Compound	Case	Theory	Remark	Reaction enthalpy at 298 K [eV]
reaction Ru(CH2CHCHCH2)(PhEt)(g) + 8 N2O(g) → Ru(s) + PhEt(g) + 4 CO2(g) + 3 H2(g) + 8 N2(g)	PhEt: ethylbenzene	ωB97M-V with measured sublimation enthalpies	this method missed its lab check	-25.56
net reaction PtF6 (gas) + 3 H2O (gas) ⟶ Pt (solid) + 3/2 O2 (gas) + 6 HF (gas)	-	ωB97M(2) with measured sublimation enthalpies	the same calculation in ωB97M-V missed its lab check	-3.39
reaction Ir(CH2CHCH2)3(g) → Ir(s) + 2 CH2CCH2(g) + 3/2 C2H2(g) + 2 H2(g)	-	ωB97M-V with measured sublimation enthalpies	this method missed its lab check	4.98
the reaction Ni(EtCp)2(g) + 39/5 H2(g) → Ni(s) + 28/5 C2H4(g) + 14/5 CH4(g)	-	ωB97M-V with measured sublimation enthalpies	this method missed its lab check	-1.64
reaction CoCp(CO)2(g) + 1/2 CH3OH(g) → Co(s) + CpH(g) + 1/2 HCHO(g) + 2 CO(g)	-	ωB97M-V with measured sublimation enthalpies	this method missed its lab check	0.37
reaction Cu(hfac)(vtms)(g) + 1/2 chd(g) → Cu(s) + Hhfac(g) + vtms(g) + 1/2 C6H6(g)	Hhfac: hexafluoroacetylacetone (enol), chd: 1,3-cyclohexadiene, hfac: hexafluoroacetylacetonate, vtms: vinyltrimethylsilane, SiC5H12	CCSD(T) with measured sublimation enthalpies	-	0.31
the reaction TiI4(g) + 5 SiH4(g) → TiSi2(s) + 3 SiH3I(g) + 11/2 H2(g) + 1/2 I2(g)	-	ωB97M(2) with measured sublimation enthalpies and rev-vdW-DF2's formation energy of the solid	the same calculation in ωB97M-V missed its lab check	0.26
reaction MoF5(g) + 13 SiHCl3(g) → MoSi2(s) + 27/4 SiCl4(g) + 4 SiCl3F(g) + 1/4 SiF4(g) + 13/2 H2(g)	-	ωB97M-V with measured sublimation enthalpies and rev-vdW-DF2's formation energy of the solid	this method missed its lab check	-8.53
reaction 2 Ni(iPr-amd)2(g) + 7 Al(CH3)3(g) → Ni2Al3(s) + 4 Al(iPr-amd)(CH3)2(g) + 13 CH3(g)	iPr-amd: N,N'-diisopropylacetamidinate	ωB97M-V with measured sublimation enthalpies and rev-vdW-DF2's formation energy of the solid	this method missed its lab check	10.72
the reaction Ru(tmm)(CO)3(g) + Al(C2H5)3(g) → RuAl(s) + 5/2 CH3CCH(g) + 5/4 C2H4(g) + 3 CO(g) + 3 H2(g)	tmm: trimethylenemethane	ωB97M-V with measured sublimation enthalpies and rev-vdW-DF2's formation energy of the solid	this method missed its lab check	5.35
reaction WBr5(g) + 5/2 CH3CH(CH3)OH(g) → W(s) + 5/2 CH3C(CH3)O(g) + 5 HBr(g)	-	ωB97M-V with measured sublimation enthalpies	this method missed its lab check	1.33
reaction Ti(N(CH3)2)3Cp(g) + SiH3CH3(g) → TiSi(s) + 3 CH3NCH2(g) + 5/2 C2H4(g) + CH4(g)	-	ωB97M(2) with measured sublimation enthalpies and rev-vdW-DF2's formation energy of the solid	the same calculation in ωB97M-V missed its lab check	3.45